First-principles data

Cr2P2O7 (P21/c) was studied in PET-OMat-S (machine-learned potential), where its frequency of the lowest Γ-point optical mode (negative values denote imaginary frequencies) equals 31.78 1/cm.
Within vdW-DF-cx, monoclinic VPtS2Te2 (P2/m) (on the lattice of NbPtS2Te2) is found to have a net spin moment of 0.21 μ_B/atom.